DFT results

We ran PBEsol on rescaled r²SCAN geometries on a suspended (111)-oriented film, 1.12 nm in thickness, of RuAl (Pm-3m, cubic) (13 atomic layers, Al-terminated on both sides, ordered N adlayer of 6.5 atoms/nm² on the top surface, T = 300 K, transport along [1-21]) (remark: not checked against measurements) and found that its G<sub>ball</sub>/W (ΔE<sub>F</sub> = -0.2 eV) is 11.0 G₀/nm, its G<sub>ball</sub>/W (ΔE<sub>F</sub> = -0.1 eV) is 9.51 G₀/nm, its G<sub>ball</sub>/W (ΔE<sub>F</sub> = +0.1 eV) is 7.50 G₀/nm and its G<sub>ball</sub>/W (ΔE<sub>F</sub> = +0.2 eV) is 6.08 G₀/nm. When the gas-phase reaction Ru(C2H5)Cp(CO) + Si(OOH)(OSiH3)3 → RuH(OOSi(OSiH3)3)(C2H5)Cp(CO) (second reactant: a molecular model of a hydroperoxide; surface modeled: silica) is calculated with ωB97X-D3(BJ), the q(Ru) (Hirshfeld, reactant 1) is 0.29 e, the length of the reacting H–O bond in the second reactant is 0.97 Å and the second-reactant Mayer bond order for the H–O bond that undergoes reaction is 0.96. We ran scalar-relativistic r²SCAN on an isolated neutral Ru–Te atom pair (lowest electronic state located, positive if the negative end points away from Te) and found that its dipole moment at R = 0.35 Å is -2.98 D, its dipole moment at R = 0.4 Å is -3.10 D, its dipole moment at R = 0.45 Å is -3.10 D, its dipole moment at R = 0.5 Å is -4.06 D, its dipole moment at R = 0.6 Å is -0.03 D and its dipole moment at R = 0.7 Å is 1.42 D. When one C atom filling a single Si vacancy 0.7 Å beneath the Si/Ti-terminated (210) facet of TiSi (axes b < c < a) is calculated with RPBE on rescaled rev-vdW-DF2 geometries (remark: the same calculation in rev-vdW-DF2 missed its lab check on pure metals), the substitutional incorporation energy (C supplied by gaseous CH<sub>4</sub> minus 2 H<sub>2</sub>, displaced Si going to crystalline Si) is 3.57 eV and the segregation energy E<sub>seg</sub> with respect to the same type of site at a depth of 5.0 Å (negative if this site is favoured) is 0.23 eV. When substitutional Cl at the O site in amorphous Ga<sub>2</sub>O<sub>3</sub> (3-fold O site, pre-defect bonds to Ga of 1.86/1.86/1.91 Å) is calculated with DFT-HSE06 (remark: a learned potential made the glass; not checked against measurements; one site in one model), the energy of the oxygen vacancy filling reaction with half a molecule of Cl<sub>2</sub> (defect charge 0 unfilled and +1 filled, Fermi level at the conduction band minimum, negative if favoured) is -0.48 eV and the energy of the oxygen vacancy filling reaction with half a molecule of Cl<sub>2</sub> (defect charge +2 unfilled and +1 filled, Fermi level at the conduction band minimum, negative if favoured) is -3.32 eV. When [Ru(NH<sub>2</sub>OH)(H<sub>2</sub>O)<sub>5</sub>]²⁺(aq) (octahedral, singlet, ligand bound by 1 amine N, protonated at O on N; ligand, in any protonation state: hydroxylamine) is calculated with ωB97M-V/SMD//B3LYP-D4 with no outer waters, the IAO partial charge of Ru is 0.90 e, the q<sub>IAO</sub>(NH<sub>2</sub>OH ligand) is 0.26 e, the IAO charge per coordinated H2O (avg.) is 0.17 e and the highest IAO charge on any H atom is 0.437 e. When O on N's site in wurtzite AlN (P63mc) (charge 0, spin 1/2, about Cs symmetry, nucleus: Al with 1 O at 1.85 Å and 3 N at 1.86 to 1.89 Å, 3.21 Å from the atom with the most spin) is calculated with DFT-HSE06 (remark: this charge is never the stable one; the isotropic part lacks core polarization), the ²⁷Al principal hyperfine constant A<sub>ii</sub> (smallest in magnitude) is 22.3 MHz, the ²⁷Al principal hyperfine constant A<sub>ii</sub> (middle in magnitude) is 22.9 MHz and the largest-magnitude principal value of the ²⁷Al hyperfine tensor is 27.7 MHz. When the band of the scissor of NH2 bonded to Ga (the 4th highest in wavenumber of 4 such; 3 modes per cell) on GaN(0001) covered by 3/4 ML NH<sub>2</sub> + 1/4 ML NH<sub>3</sub> at Ga atop sites (1.0 nm² supercell) is calculated with DFT-PBEsol (remark: not checked against measurements; the slab has an unscreened polarization field), the surface-normal component of the infrared intensity per cell is 18 km/mol. We ran B2GP-PLYP-D3(BJ)//ωB97X-D3(BJ) on the gas-phase dissociation [Al(NMe2)3]2 → Al(NMe2)3 + Al(NMe2)3 (remark: not checked against measurements) and found that its D_0 is 2.07 eV. We ran r²SCAN+rVV10//rev-vdW-DF2 on the reaction CHCHCHCHCHO* + O* → CHCHCCHCHO* + OH* on the Ru(0001) surface (remark: the same calculation in rev-vdW-DF2 missed its lab check) and found that its activation barrier from reactants adsorbed at infinite separation is 1.58 eV. When an O atom (neighbours Ga at 1.85 Å (which has 4 O), Ga at 1.93 Å (4 O), Zn at 1.97 Å (4 O); 3.58 Å from the defect) at an O vacancy holding one H (charge -1; as H on metal; the missing O was bonded to 2 In and 1 Ga; nearest metals Ga at 1.8 Å, In at 1.8 Å, In at 2.0 Å, Ga at 3.2 Å and Ga at 3.2 Å) in amorphous In-Ga-Zn-O (In:Ga:Zn = 1:3:2) is calculated with LAK ΔSCF on r²SCAN geometries (remark: not checked against measurements; a learned potential made the glass; it may ionize in a larger cell; metals trap two of the electrons, and in HSE06 such forms are almost never as stable as charge +1; without the cell's charged background, about 0.2 eV higher per unit of positive charge), the E<sub>B</sub>(O 1s) − ⟨E<sub>B</sub>(O 1s, defect-free film)⟩ is 0.05 eV. We ran DFT-r2SCAN on Ti at the coincidence interface of Cu(001) with TiN(001) (one solute atom per 0.83 nm², matched at 13:9 surface cells, rotated by 33.7°, TiN strained by 1.5% and 1.5%) (remark: this method missed its lab check; an idealized interface, with no sites tried inside the TiN) and found that its solute-induced change in the work of separation per solute atom in the Rice-Wang model, solute on the Cu side after fracture (negative = embrittling) is 1.29 eV and its segregation-induced change in ideal work of fracture per unit area, solute ending up on the Cu fracture surface is 0.25 J/m².